rhodium silicide (space group Pnma, orthorhombic) by RPBE + defect scattering theory (remark: not checked against measurements; this defect holds the excess only below a site fraction of about 2e-10 at 400 °C; only the initial slope, as a whole at.% may add far less) → off-stoichiometry residual resistivity coefficient per at.% Si excess, for Si-rich material with V_Rh vacancies at low defect concentration 186 micro-ohm cm
isolated neutral V–In diatomic system, lowest electronic state found, unrestricted calculation by scalar-relativistic r2SCAN → expectation value of S² at a separation of 1.2 Å 12.01, expectation value of S² at a separation of 1.3 Å 6.44, expectation value of S² at a separation of 1.4 Å 6.38, expectation value of S² at a separation of 1.5 Å 6.35, expectation value of S² at a separation of 1.6 Å 6.35, expectation value of S² at a separation of 1.8 Å 12
near-interface H interstitial in nitrided SiO2/4H-SiC on the polar faces, 1.0 Å into the 4H-SiC from interface 1, the Si face, (0001), of 4H-SiC against nitrided SiO2, bonded to 1 C + 1 Si at charge +1, bonded to 2 Si at charge -1 by HSE06 (remark: one site in one model) → net magnetic moment (spin only) in charge state +1 0.00 μB, distance from the H atom to its nearest bonded neighbor, C, in the +1 charge state 1.108 Å, q_IAO(H), charge state +1 0.10 e
CH3CH(CH3)NCHC(ads) → CH3C(CH3)NCHC(ads) + H(ads) on Si-terminated NiSi2(111) by harmonic transition-state theory on RPBE//rev-vdW-DF2 → log10 k_fwd (s⁻¹) at 200 °C -1.5, log10 k_fwd (s⁻¹) at 300 °C 1.0, log10 k_fwd (s⁻¹) at 400 °C 2.7, base-10 logarithm of the per-site reverse rate constant in s⁻¹ at 300 °C and unit coverages 7.0